Computed values

1. a regular Si-O bond near the interface of SiO2 on the polar faces of GaN, 1.3 Å into the amorphous SiO2 from interface 1, the Ga face, (0001), of GaN against SiO2, total charge 0, reaction: among the atoms of Si-O + HCl, a step that breaks O-H and forms O-H: DFT-HSE06 (remark: one path at one site in one model; a more direct path may be much lower; not checked against measurements) relative energy of the transition state (zero: separated neutral site and HCl gas molecule) 0.10 eV
2. clean Si(001)-2×1, with its top layer of As, reaction S (adatom) + As (top layer) → S (top layer) + As (adatom) (incorporation of an adatom), 2.36 nm² cell: HSE06-D3(BJ)//r²SCAN+rVV10 (remark: not checked against measurements; includes a rearrangement of the surface) E_inc (negative = favorable) 0.66 eV